We ran r²SCAN molecular dynamics on the recoil ejection of Cl from the surface of initially bare Si(100), with buckled dimers (p(2×2)), then modified (added Cl: 8.5 per nm²) (kick along the outward normal to the Cl atom, which has 1 Cl-Si bond to the surface and is outermost, 1.18 nm² cell at 0 K, one trajectory after a recoil of 4.509 eV, the departing fragment being the kicked atoms with any ligands that hung on them, less any that have broken away) (remark: may be off, as the trajectory didn't conserve energy well) and found that its vertical rise of the escaping fragment at 10.49 fs is 0.50 angstrom, its vertical rise of the escaping fragment at 23.27 fs is 1.03 angstrom, its vertical rise of the escaping fragment at 39.39 fs is 1.53 angstrom, its vertical rise of the escaping fragment at 105.2 fs is 2.02 angstrom, its vertical rise of the escaping fragment at 176.65 fs is 2.52 angstrom and its vertical rise of the escaping fragment at 243.97 fs is 3.03 angstrom.

When antimony substituting for hafnium (SbHf) in hafnon (hafnium(IV) silicate) (μ_tot(q = +1) = 0 μB, μ_tot(q = 0) = 1 μB) is calculated with DD-r²SCAN (remark: one charge is never the lowest (negative U); such barriers missed their lab check, and real ones can be far lower), the electron capture barrier E_b (classical, CCD, initial charge state q = +1) is 1.47 eV, the Marcus barrier for conduction-band electron capture by the +1 charge state is 1.58 eV, the E_b,p (classical, CC diagram, q = 0 before capture) is 1.76 eV and the Marcus barrier for valence-band hole capture by the 0 charge state is 1.24 eV.

When one HF molecule in amorphous GeO2 (at one cell's bottleneck, in a ring of 11 Ge and 11 O atoms, centred 2.02 Å from the nearest atom of the undisturbed glass, closest contact H to O 1.41 Å) is calculated with r²SCAN+rVV10 (remark: not checked against measurements; a learned potential made the glass), the E_a for permeation (highest transition state on the easiest route through the glass vs. the free gas) is 0.19 eV, the diffusion activation energy E_D (maximum along the most favourable pathway through the glass, measured from the most stable site) is 0.83 eV and the zero-point energy correction to the permeation barrier is 0.07 eV.

When an F atom (bonded to 3 Zn of the surface) of reacted MoF6 (split into F5MoO (with O from the slab, on Zn) and F (on Zn)) on bare wurtzite ZnO(10-10) (coverage 0.75 per nm²) is calculated with r²SCAN+rVV10 (remark: other products may be lower), the shortest F–Zn bond length to the surface is 2.02 angstrom, the max. F-Zn bond length (adsorbate-substrate) is 2.05 angstrom and the vertical distance above the highest heavy atom of the adsorbate-free surface is -0.2 angstrom.